DFT results

crystal, space group, system, method, remark, result
gas-phase reaction Sb(NiPr2)3 → SbH(NiPr2)2 + iPrN=CMe2, -, -, transition-state theory on ωB97M(2)//PBE0-D3(BJ), not checked against measurements, log10[k∞(200 °C)/s⁻¹] -11.7; log10[k∞(300 °C)/s⁻¹] -7.2; log10[k∞(400 °C)/s⁻¹] -4.1
gas-phase reaction Cu(hfac)(PH3) → Cu(hfac) + PH3, -, hfac: hexafluoroacetylacetonato, ωB97M(2)//PBE0-D3(BJ), this method missed its lab check, bond dissociation energy at 298 K (as an enthalpy) 161.4 kJ/mol
gaseous LuBr2, -, name: lutetium dibromide, ωB97M-V//ωB97X-D3(BJ), -, cation relaxation energy (E_relaxed − E_neutral geometry) -0.13 eV; change in anion energy upon geometry optimization from the neutral structure -0.21 eV
amorphous InGaZnO_x (In/Ga/Zn molar ratio 1/4/1), -, "In atom (neighbours O at 2.09, 2.11, 2.13, 2.17 and 2.22 Å; nearest metal Ga at 3.08 Å; 2.53 Å from the defect) at an O vacancy (charge +1; the missing O was bonded to 1 In and 3 Ga; nearest metals Ga at 1.8 Å, Ga at 2.1 Å, Ga at 2.5 Å, In at 2.5 Å and Ga at 3.2 Å)", HSE06 on r²SCAN geometries, a learned potential made the glass; this form is never the stable one in HSE06, s-orbital spin population in the atom's PAW sphere 0.001 electrons; p-projected spin density integrated over the atomic PAW sphere -0.001 electrons; on-site d spin population (PAW sphere) 0.000 electrons
TiAlN2, I4_1/amd, "nickel in an interstitial position (Ni_i), ordered alloy", r²SCAN, not checked against measurements, "dissolution energy of Ni, referenced to bulk Ni 6.25 eV"
binding of HSO4⁻ to [Ti(OH)4(H2O)2] in water with uptake of one H⁺ to form [TiO(SO4)(H2O)4] and H2O, -, "ligand, in any protonation state: sulfate", r²SCAN-D4/SMD//B3LYP-D4 with 12 explicit outer waters, "not checked against measurements, and ωB97M-V/SMD's mean absolute error on binding constants is 1.8 log units", log Keq at 25 °C 6.6
"Ca and Ti co-doped wurtzite GaN (8.33% and 8.33% of cation sites, respectively)", -, "(0001) layer biaxially strained by +2%, one Ga40Ca4Ti4N48 quasirandom cell, no configurational averaging", GGA-PBEsol, not checked against measurements, thickness coupling coefficient kt² 6.2 %
"2×1-reconstructed Si0.5Ge0.5(100) surface, one H per dimer atom", -, "etch step (*Ge)2SiF2 + HF(g) → (*Ge)SiF3 + *GeH (HF breaking the Si-Ge back bond; once the site has reacted with 1 HF), Si site with initial d(Si–F) = 1.60, 1.60 Å and d(Si–Ge) = 2.37, 2.37 Å, 1.22 nm² supercell", r²SCAN+rVV10, not checked against measurements; one random arrangement of the alloy, adsorption energy before reaction (negative if bound) -0.30 eV; reaction energy referenced to the separated reactants -1.16 eV
CHNH2* → CHNH* + H* on Al/Ir-terminated IrAl(110), -, -, r²SCAN+rVV10//rev-vdW-DF2, not checked against measurements, energy of reaction with all species adsorbed separately -0.34 eV
polar orthorhombic ZrO2(111) thin film (space group Pca2_1) with aluminum (111) top and bottom electrodes shorted together, -, "6 cation planes thick, fcc Al strained to fit the film, abrupt single-domain model, polarization counted from cubic fluorite, at the interface that the polarization points toward", r²SCAN+rVV10, not checked against measurements, "distance along the interface normal from the film's last cations to the 1st electrode layer 2.84 angstrom; rumpling of the electrode's first atomic plane 0.53 angstrom; net charge of the nearer electrode half by Bader partitioning, normalised to interface area 1.43 e/nm²; average Bader charge of the film's outermost O atoms -1.46 e; z(outermost O) − z(outermost cations) in the film (z pointing outward) 0.91 angstrom"
amorphous InGaZnO_x (In/Ga/Zn molar ratio 2/1/2), -, "In atom (bonded to 5 O; 2.67 Å from the defect) at interstitial H (charge -1; as H on metal; nearest metals Zn at 1.5 Å, Zn at 1.9 Å, Zn at 2.3 Å, In at 2.7 Å and Zn at 3.3 Å)", LAK on r²SCAN geometries, "such values missed their lab check, which had only other elements; a learned potential made the glass; usually not the lowest form at this charge; includes a lasting rearrangement of the glass", C_Q (e²qQ/h) of ¹¹⁵In -306 MHz
amorphous SiO2 with 4.1 OH/nm², -, "tricarbonyl(trimethylenemethane)ruthenium adsorbed on a full inhibitor layer of (tert-butyl)(dimethylamino)dimethylsilane (bound by SiMe2(tBu)(NMe2) + H* → SiC6H15* + C2H7N; 2.1 per nm²), less one molecule per cell,, 1.45 nm² supercell", transition-state theory on HSE06-D3(BJ)//r²SCAN+rVV10, not checked against measurements; one patch of a glass that a learned potential made; the slab has a lower form; with estimated vibrations, Arrhenius activation energy for molecular desorption (250 °C) 0.57 eV; log10 of the rate coefficient for molecular desorption in s⁻¹ at 150 °C 10.7; log10 of the rate coefficient for molecular desorption in s⁻¹ at 250 °C 12.0; log10 of the rate coefficient for molecular desorption in s⁻¹ at 350 °C 12.9